We ran r²SCAN on a (110) film of Ta3In (about 7 Å thick, with Cd for the outermost In) and found that its work function is 4.8 eV.
We ran rVV10 on neutral hydrogen in an interstitial position (H_i) in ordered GaSe0.75S0.25 [Pmn2_1] (supercell of 32 atoms) and found that its calculated widest gap in the density of states around EF is 0.281 eV and its calculated energy of the lowest unoccupied state relative to the highest occupied state is 0.000 eV.